Computed values

ordered Ca3Ga0.5Al0.5, thin film exposing the (100) face, ~13 Å thick ({110} of the parent tetragonal lattice) / HISS+SOC (remark: doubtful: this k-mesh is coarse for a metal) / work function φ: 2.99 eV
Pd4Si, thin film exposing the (101) face, ca. 9 Å thick, outermost palladium exchanged for silver / vdW-DF2 / work function φ: 4.83 eV
Ca2Pd2Cu, thin film exposing the (100) face, thickness ≈ 7 Å, indices referred to the ordered cell / DFT-r2SCAN / work function φ: 3.30 eV
La3ZnIn2 (space group P4/mmm), (101) surface, 10.8 Å film / DFT-PBEsol / work function φ: 3.22 eV
Fe3Co3Ni(110) surface (space group I4mm, No. 107), slab thickness = 5.2 Å / r²SCAN+rVV10 / work function φ: 4.50 eV
TaSn, thin film exposing the (001) face, ca. 11 Å thick, outermost tin exchanged for germanium / DFT-PBEsol / work function φ: 4.15 eV
Ba6Pt2Au(10-10) surface (space group P-31m, No. 162), slab thickness = 13.7 Å / r²SCAN+rVV10+SOC / work function φ: 2.34 eV
Au3SbBi2(100) surface (space group Cmcm, No. 63), slab thickness = 20.4 Å / DFT-r2SCAN / work function φ: 4.29 eV